{"formula": "melt-quenched amorphous InGaZnO4 (quench rate 270 K/ps)", "case": "O atom (bonded to 2 In, 1 Ga and 1 Zn; 3.30 Å from the defect) at interstitial H (charge -1; as H on metal; nearest metals In at 1.8 Å, Zn at 2.0 Å, Zn at 2.5 Å, Ga at 3.2 Å and Zn at 3.2 Å)", "xc": "r²SCAN", "remark": "such values missed their lab check; a learned potential made the glass; usually not the lowest form at this charge; includes a lasting rearrangement of the glass; the sign means little, as η is near 1", "oxygen-17 quadrupolar coupling C_Q [MHz]": -1.66, "quadrupolar asymmetry parameter η_Q": 0.96}